Within LDA, the (110) surface of NbAs in I41md (6.1 Å film) (remark: doubtful: it includes the strain energy of another functional's geometry) is found to have a γ_surf of 2.28 J m⁻².

Within PET-MAD-S 1.6+D3(BJ) (machine-learned potential), the (10-11) surface of T2-MgAl2C2 in P-3m1 (7.9 Å film) is found to have a γ_surf of 1.83 J m⁻².

Within PET-OMat-S (machine-learned potential), the AlAs2In2Sb (010) surface in No. 44 (4.3 Å thick) is found to have a γ_surf of 0.40 J m⁻².

Within r2SCAN, the (100) facet of Ru-Rh compound RuRh in No. 5 (12.6 Å thick) (remark: doubtful: it includes the strain energy of another functional's geometry) is found to have a γ_surf of 2.90 J m⁻².

Within LDA, the ordered InP0.4As0.6 (11-20) surface in No. 160 (4.2 Å thick) (remark: doubtful: it includes the strain energy of another functional's geometry) is found to have a γ_surf of 0.59 J m⁻².

Within PBE, the (11-20) surface of TiNb2MoN4 in P-6m2 (7.3 Å film) is found to have a γ_surf of 2.42 J m⁻².

Within PET-MAD-S 1.6 (machine-learned potential), the (010) surface of In3AlAs4 in Cm (8.4 Å film) is found to have a γ_surf of 0.61 J m⁻².

Within LDA, the (101) facet of iron boride (Fe2B) in No. 140 (6.3 Å thick) is found to have a γ_surf of 3.55 J m⁻².

Within PBEsol, the (111) facet of sodium telluride (Na2Te) in No. 225 (8.4 Å thick) is found to have a γ_surf of 0.20 J m⁻².

the ordered AlP0.8As0.2 (100) surface in No. 82 (8.8 Å thick) was studied in revPBE (remark: doubtful: it includes the strain energy of another functional's geometry), where its γ_surf equals 1.34 J m⁻².

Within PET-OMAD-S (machine-learned potential), the AsClGa2 (100) surface in No. 31 (4.0 Å thick) is found to have a γ_surf of 0.23 J m⁻².

the α-SSn (010) surface (6.0 Å thick) was studied in LDA (remark: doubtful), where its γ_surf equals 0.60 J m⁻².

the B2CNi2Y (100) surface in No. 139 (5.3 Å thick) was studied in PBE (remark: doubtful: it includes the strain energy of another functional's geometry), where its γ_surf equals 2.36 J m⁻².

The (001) facet of Co-Pt-Al compound CoPtAl2 in No. 4 (9.4 Å thick) was studied in PBEsol, where its γ_surf equals 2.40 J m⁻².

Within EAM (force field), the (11-20) surface of AgCu2 in P-3m1 (4.0 Å film) is found to have a γ_surf of 1.43 J m⁻².

The (100) facet of zirconium silicide (Zr2Si) in No. 140 (9.8 Å thick) was studied in MACE-MPA-0 (machine-learned potential), where its γ_surf equals 2.21 J m⁻².

Within PBE, the (0001) facet of Sn-Bi compound Sn3Bi2 in No. 164 (14.0 Å thick) is found to have a γ_surf of 0.18 J m⁻².

The (110) facet of hafnon (HfO4Si) (7.0 Å thick) was studied in PBEsol, where its γ_surf equals 1.38 J m⁻².

Measurements on Fe (Im-3m) find a mean surface energy of 1.95 J/m². the bcc Fe (110) surface (11.8 Å thick) was studied in r2SCAN (remark: doubtful: it includes the strain energy of another functional's geometry), where its γ_surf equals 2.44 J m⁻².

Within r2SCAN, the (110) facet of cadmium selenide (CdSe) in No. 225 (4.0 Å thick) is found to have a γ_surf of 0.41 J m⁻².

The (0001) facet of iron sulfide (Fe2S3) in No. 167 (4.6 Å thick) was studied in PBEsol (remark: doubtful), where its γ_surf equals 1.09 J m⁻².

Within r2SCAN, the (001) surface of Zr2Ag in I4/mmm (17.9 Å film) is found to have a γ_surf of 2.46 J m⁻².

The (100) facet of Ru-Cu-Al compound Ru2Cu3Al5 in No. 12 (6.1 Å thick) was studied in r2SCAN, where its γ_surf equals 2.22 J m⁻².

the tetragonal rutile O2Sn (001) surface (6.4 Å thick) was studied in PET-OMat-S (machine-learned potential), where its γ_surf equals 1.63 J m⁻².